Computed values

HfCo₂P₂ in P3̄m1 / PET-OMat-S (machine-learned potential) (remark: without LO-TO splitting) / maximum zone-center phonon frequency (no LO-TO splitting): 407 cm-1
TiAg₄ in I4/m / EAM (force field) (remark: without LO-TO splitting) / maximum zone-center phonon frequency (no LO-TO splitting): 212 cm-1
ZrNb2CN2 in P-3m1 / DFT (PBEsol) (remark: without LO-TO splitting) / maximum zone-center phonon frequency (no LO-TO splitting): 642 cm-1
ZrSn₂S₂Se₄ in C2/m / rVV10 (remark: without LO-TO splitting) / maximum zone-center phonon frequency (no LO-TO splitting): 280 cm-1
V₅Se₂S₂ in C2/m / DFT (PBEsol) (remark: without LO-TO splitting) / maximum zone-center phonon frequency (no LO-TO splitting): 417 cm-1
Cs₂CuMnCl₆ in I4/mmm / SevenNet-0 (machine-learned potential) (remark: without LO-TO splitting) / maximum zone-center phonon frequency (no LO-TO splitting): 323 cm-1
HfZrAsP in R3m / PET-OMat-S (machine-learned potential) (remark: without LO-TO splitting) / maximum zone-center phonon frequency (no LO-TO splitting): 372 cm-1
V₃PdCu in I4mm / MACE-MPA-0 (machine-learned potential) (remark: without LO-TO splitting) / maximum zone-center phonon frequency (no LO-TO splitting): 255 cm-1
ordered Sb₂S₁.₅Te₁.₅ in P2/m / rVV10 (remark: without LO-TO splitting) / maximum zone-center phonon frequency (no LO-TO splitting): 228 cm-1
Au₆In₂Sn in C2/m / DFT (PBEsol) (remark: without LO-TO splitting) / maximum zone-center phonon frequency (no LO-TO splitting): 148 cm-1
Pd6ZnSi in I4/mmm / PET-OMat-S (machine-learned potential) (remark: without LO-TO splitting) / maximum zone-center phonon frequency (no LO-TO splitting): 267 cm-1
V3Ru2Ga2 in R-3m / PET-OMAD-S (machine-learned potential) (remark: without LO-TO splitting) / maximum zone-center phonon frequency (no LO-TO splitting): 298 cm-1